Computed values

We ran vdW-DF-C09 on a neutral Na vacancy (next to 6 Br) in Na2NBr (space group P-6m2) (32-atom cell, from the pure elements) (remark: doubtful: it includes the strain energy of another functional's geometry) and found that its formation energy is 1.32 eV.